First-principles data

Crystal & System & Method & ⟨d⟩ of the stretching bonds [Å] & Bond-parallel Cartesian force constant k∥ between the two bonded atoms [eV/Å²] & H-bond length, H to Cl or O [Å] \\
\hline
low-cristobalite SiO2(101) (single-silanol coverage: 4.9 nm⁻²) & band of the O-H stretch of weakly hydrogen-bonded OH bonded to Si (4 modes per cell) at the reacting site before the step O-MoOCl3* + H2O → O-MoOCl2(OH)* + HCl (earlier: MoOCl4 binds at O-H and loses Cl as HCl), in-plane cell area of 1.6 nm² & r2SCAN+rVV10 & 0.964 & 48.6 & 2.53 \\